Simulation summary

rhombohedral Co₃Pt₂Ni₃ (R-3m)
functional: EAM (force field)
remark: without LO-TO splitting
highest Γ-point phonon frequency: 278 cm^-1

tetragonal HfW₂CrN₂ (P4mm)
functional: HSE
electronic density of states near the Fermi level (within about 0.2 eV): 0.227 states/eV per atom

orthorhombic Mo₅Ni₆Al (Immm), using the Fe₅Ni₆Al cell parameters
functional: r²SCAN
electronic density of states near the Fermi level (within about 0.4 eV): 0.813 states/eV per atom

Sc5Sb3S (P63/mcm)
functional: PET-OMAD-S (machine-learned potential)
remark: without LO-TO splitting
highest Γ-point phonon frequency: 391 cm^-1

CsMgF3 (Pm-3m), started as I4/mcm
functional: r²SCAN
E − E(Pm-3m): 0.00 meV per atom

tetragonal NiPd₅Si₃ (I-4m2)
functional: r²SCAN
V/N: 15 A^3/atom

trigonal Ti₃V₃C₄ (P3m1)
functional: r²SCAN
V/N: 11 A^3/atom

orthorhombic PbZn₃S₂Se₂ (Pmm2)
functional: PET-MAD-S 1.6 (machine-learned potential)
remark: without LO-TO splitting
highest Γ-point phonon frequency: 293 cm^-1

tetragonal Sr₂CoO₂Cl₂ (I4/mmm)
functional: PBEsol+DMFT
highest long-lived on-site d-electron moment in the paramagnetic (PM) phase: 2.853 Bohr magnetons
maximum short-time (τ = 0) d-shell moment: 2.883 Bohr magnetons

rhombohedral C₃I₃Sb₃ (R-3c), under 3 GPa pressure
functional: SOGGA
electron effective mass: 0.54 m0

K2Ta2Se3S (P3m1)
functional: DFT-LDA
enthalpy of formation: -1.1 eV atom⁻¹

orthorhombic Nb₃W₃Mo₂ (Cmm2)
functional: MACE-MPA-0 (machine-learned potential)
isotropic shear modulus μ (Hill approximation): 86.23 GPa
modulus of elasticity (Hill average): 234.4 GPa
Poisson's ratio from the Hill-averaged bulk and shear moduli: 0.359
longitudinal acoustic velocity (polycrystalline average): 5.551 km s⁻¹
speed of sound (shear waves, polycrystal): 2.603 km s⁻¹
Debye characteristic temperature from elastic data: 341.5 K

triclinic MgGa₂SSe₃ (P1)
functional: r²SCAN
enthalpy of formation: -1.0 eV atom⁻¹

triclinic C₆H₅ClN₂ (P-1)
functional: DFT-LDA
calculated minimum direct band gap: 2.186 eV

orthorhombic KNp₂Se₆ (Immm)
functional: DFT-LDA
electronic density of states near the Fermi level (within about 0.2 eV): 1.900 states/eV per atom
spin polarization near E_F: 94.97 %
maximum site-projected spin moment: 3.065 Bohr magnetons

trigonal Sn₃Ge₂Si₇ (P3m1)
functional: r2SCAN+SOC
calculated band gap: 0.3 eV

MgVS2 (C2/m)
functional: HSE
enthalpy of formation: -1.6 eV atom⁻¹

hexagonal SnZnS₂ (P6₃mc), using the SnZnSe₂ cell parameters
functional: MVS
calculated minimum direct band gap: 1.730 eV

orthorhombic Hf₃Rh (Cmcm)
functional: HSE
remark: without LO-TO splitting
highest Γ-point phonon frequency: 167 cm^-1

orthorhombic GeSiC (Ima2)
functional: SOGGA11
calculated band gap: 0.0 eV

NiAs-type MgS
functional: RPA@r2SCAN
enthalpy of formation: -1.8 eV atom⁻¹
measured: MgS (Fm-3m): formation enthalpy = -79.4 kcal/mol (298 K)

rhombohedral LiAuBr₂ (R-3m)
functional: r2SCAN+D3(BJ)
remark: doubtful: it includes the strain energy of another functional's geometry
enthalpy of formation: -1.0 eV atom⁻¹

La2Y3LuO9 (P3m1)
functional: HSE
calculated minimum direct band gap: 5.560 eV

tetragonal Ni₅CuGa₄ (P4/mmm), (001) in-plane biaxial strain of -2.4%
functional: GGA-PBEsol
electronic density of states near the Fermi level (within about 0.2 eV): 0.473 states/eV per atom
⟨σ_∥⟩ (tension positive): -1.942 GPa